DFT results

compound; system; functional; remark; log10 of the net rate per site in s⁻¹, ignoring competing reactions (250 °C); log10 of the net rate per site in s⁻¹, ignoring competing reactions (400 °C); log10 of the net rate per site in s⁻¹, ignoring competing reactions (550 °C)
amorphous SiO2 with 4.1 OH/nm²; "reaction O-H* + WF6 → O-WF5* + HF at a full inhibitor layer of acetic acid (bound by AcOH + OH* → C2H3O2* + H2O; 3.4 per nm²), 1.45 nm² slab cell, gas phase at 10 Pa"; transition-state theory on rev-vdW-DF2//r2SCAN+rVV10; "not checked against measurements; one patch of a glass that a learned potential made; the slab has a lower form; with estimated vibrations"; -17.0; -13.4; -11.1